r2SCAN meta-GGA run on N substituting for O, with F added, near the a-HfO2/a-In2O3 interface, 0.6 Å from interface 1 on the amorphous In2O3 side (remark: one site in one model; one charge is only metastable; the glass itself may hold the carrier; its depth differs with its charge; the same calculation in HSE06 missed its lab check) finished: (-1/-2) charge transition level above the VBM of amorphous In2O3 = 1.68 eV